1. Q³ α-cristobalite SiO2(101) surface (4.9 SiOH nm⁻²), band of the Mo-S stretch of SH bonded to Mo (mixed with the Mo-Cl stretch of Cl bonded to Mo; one mode per cell) at the reacting site after the step O-MoCl4* + H2S → O-MoCl3(SH)* + HCl (earlier: MoCl5 binds at O-H and loses Cl as HCl), slab model with a cell area of 1.6 nm²: rev-vdW-DF2 (remark: the product may have lower forms) ⟨d⟩ of the stretching bonds 2.288 angstrom